First-principles data

r2SCAN predicts that Li2CaCeBr8 [P-1] has a r²SCAN bandgap excluding SOC of 1.12 eV.
r²SCAN+rVV10 predicts that Sr(NH3)2Cl2 [C2/m] has a Sr-site V_zz of -6.30 ×10²¹ V/m², a Sr-site field-gradient asymmetry parameter of 0.61, a magnitude of e²qQ/h at the Sr site of 46.5 MHz, a Sr NQR frequency ν_NQR (highest line) of 7.51 MHz, a N-site V_zz of -7.17 ×10²¹ V/m² and a N-site field-gradient asymmetry parameter of 0.04.
r2SCAN predicts that Ba3MgSb2O9 [P-3m1] has a m*_DOS (electrons) of 0.27 m_0, a N_c at 300 K of 3.5e+18 cm⁻³, a CB1–CB2 separation of 4.07 eV, an effective mass (holes) of 2.1 m_0, a hole density-of-states effective mass of 5.7 m_0 and an effective density of states at the valence band edge at 300 K of 3.4e+20 cm⁻³.
r2SCAN predicts that Mg5Ag4 [P63/mcm] has an Im ε_inter at ħω = 0.5 eV of 129, an Im ε_inter at ħω = 0.75 eV of 69, an Im ε_inter at ħω = 1 eV of 55, an Im ε_inter at ħω = 1.25 eV of 41, an Im ε_inter at ħω = 1.5 eV of 29 and an Im ε_inter at ħω = 2 eV of 14.